* amorphous In-Ga-O with In:Ga = 2:1, O atom (bonded to 2 In and 1 Ga; 2.92 Å from the defect) at an O vacancy (charge 0; the missing O was bonded to 2 In and 1 Ga; nearest metals Ga at 1.7 Å, In at 1.9 Å, In at 2.4 Å, In at 3.0 Å and Ga at 3.1 Å): LAK on r2SCAN geometries (remark: such values missed their lab check; a learned potential made the glass) oxygen-17 quadrupolar coupling C_Q 4.88 MHz